Simulation summary

hybrid DFT (HSE06) run on Sr2ScSnO6 [Fm-3m, cubic] finished: computed band gap = 0.00 eV
r2SCAN shifted to the HSE06 gap run on Rb3SrMg2F9 [P-3m1, trigonal] finished: onset of direct absorption at 1 per μm = 9.16 eV, computed onset above band gap = 0.24 eV, onset of direct absorption at 10 per μm = 9.87 eV, direct absorption at 589 nm = 0.00 per μm, efficiency of an ideal solar cell 0.5 μm thick by direct absorption = 0.0 %
DFT (r2SCAN) run on NbB5O10 [P21/c, monoclinic] finished: computed band gap = 4.10 eV
r2SCAN+rVV10 run on ZnV2O2F8 [P-1, triclinic] finished: shear modulus = 13.9 GPa, Young's modulus = 34.0 GPa, Poisson ratio = 0.23, density = 3.36 g/cm³, hydrostatic bulk modulus = 17.2 GPa, universal anisotropy index = 4.6
DFT (r2SCAN) run on Sr2Cu3ZnSb4 [P-4m2] finished: nearest neighbours (Cu–Sb) = 2.57 Å, nearest neighbours (Zn–Sb) = 2.73 Å, nearest neighbours (Sr–Sb) = 3.48 Å
r2SCAN + spin-orbit coupling run on ordered Sr0.5Ca0.5Te0.5Se0.5 [R3m, rhombohedral] finished: r2SCAN gap with the coupling = 1.80 eV
DFT (r2SCAN) run on YPaPu2N4 [P2/m, monoclinic] finished: energy of formation = -1.77 eV/atom
DFT (r2SCAN) run on Pd8InGe2 [Immm, orthorhombic] finished: electrons per atom (filled shells, Pd 4d) = 9.3, band centre from the Fermi level (filled shells, Pd 4d) = -2.94 eV, electrons per atom (filled shells, In 5s) = 1.1, band centre from the Fermi level (filled shells, In 5s) = -6.40 eV, electrons per atom (filled shells, In 5p) = 1.9, band centre from the Fermi level (filled shells, In 5p) = -3.77 eV
DFT (r2SCAN) run on Pd2BiAs [R-3m] finished: interband ε2 (3 eV) = 13, interband ε2 (5 eV) = 9.4
r2SCAN+rVV10 shifted to the HSE06 gap run on C8H12Br2O4 [P21/c, monoclinic] finished: refractive index at long wavelengths = 1.65, electronic permittivity = 2.71, refractive index at 589 nm = 1.67, birefringence at long wavelengths = 0.102, birefringence at 589 nm = 0.112, Abbe number = 48
DFT (r2SCAN) run on NaTaS3 [C2/c, monoclinic] finished: cohesive energy with spin-orbit coupling = 4.68 eV/atom
DFT (r2SCAN) run on Y3NiAl3Si2 [P-62m, hexagonal] finished: colour CIELAB (L*) = 76, colour CIELAB (a*) = -2, colour CIELAB (b*) = 0.00, colour CIELAB (C*) = 2
DFT (r2SCAN) run on SrRu3O12 [R3c] finished: net moment = 0.12 μB/atom
DFT (r2SCAN) run on ordered Ir2ZnSn0.5Ge0.5 [P4/mmm, tetragonal] finished: electrons per atom (filled shells, Ir 5d) = 8.3, band centre from the Fermi level (filled shells, Ir 5d) = -2.99 eV, electrons per atom (filled shells, Zn 3d) = 10, band centre from the Fermi level (filled shells, Zn 3d) = -7.62 eV, electrons per atom (filled shells, Sn 5s) = 1.3, band centre from the Fermi level (filled shells, Sn 5s) = -9.21 eV
DFT (r2SCAN) run on Hf2Rh5P [Pbam, orthorhombic] finished: resistivity times mean free path along worst axis = 347 ×10⁻¹⁶ Ω m²
hybrid DFT (HSE06) run on Na2ZnB6O11 [C2/c, monoclinic] finished: computed least direct gap = 6.76 eV, computed band gap with spin-orbit coupling = 6.70 eV
r2SCAN+rVV10 run on Y6Sb2AsSe3 [C2/m, monoclinic] finished: resistivity times mean free path along worst axis = 28.1 ×10⁻¹⁶ Ω m²
DFT (r2SCAN) run on Zr6Si2P [P-62m, hexagonal] finished: resistivity times mean free path along worst axis = 70.5 ×10⁻¹⁶ Ω m²
DFT (r2SCAN) run on Sc6SiP2Te3 [C2/m, monoclinic] finished: permittivity at 633 nm (ε1) = 6.4, permittivity at 633 nm (ε2) = 12
DFT (r2SCAN) run on Li2Ti2NiPdGa2 [P-4m2] finished: energy of formation = -0.55 eV/atom
DFT (r2SCAN) run on Hf3Zr3VBi2 [P-62m, hexagonal] finished: net moment = 0.12 μB/atom
r2SCAN+rVV10 run on Bi2Te3 [R3m, rhombohedral] finished: mean Bader basin volume (Bi) = 27.1 Å³, mean Bader basin volume (Te) = 41.0 Å³
DFT (r2SCAN) run on Sc3AlN [Cmmm] finished: mean Bader basin volume (Sc) = 12.7 Å³, mean Bader basin volume (Al) = 33.9 Å³, mean Bader basin volume (N) = 14.4 Å³
r2SCAN+U shifted to the HSE06 gap run on Cs7Fe2O8 [P21/c] finished: refractive index at 589 nm (at 39° from a) = 1.90, refractive index at 589 nm (along b) = 2.04, refractive index at 589 nm (at 42° from c) = 2.10